First-principles data

Crystal & Space group & System & Theory & Quadrupolar coupling constant χ of oxygen-17 [MHz] & ∫(ρ↑ − ρ↓) dV over the atom's Voronoi cell [electrons] \\
\hline
monoclinic HfO2 & P21/c & N on O's site next to N on O's site, charge +3, spin 1/2, on the O site with 3 Hf at a mean 2.08 Å and the O site with 3 Hf at a mean 2.08 Å, about C1 symmetry, nucleus: O with 4 Hf at 2.11 to 2.29 Å, 2.81 Å from the atom with the most spin & r²SCAN on HSE06 geometries & 0.97 & 0.018 \\
α-quartz silicon(IV) oxide & P3_221 & nearest-neighbor Va_Si–Va_O pair, charge -1, spin 1/2, about C1 symmetry, nucleus: O with 2 Si at 1.60 to 1.65 Å, 2.7 Å from the atom with the most spin & r²SCAN on HSE06 geometries & -5.44 & 0.011 \\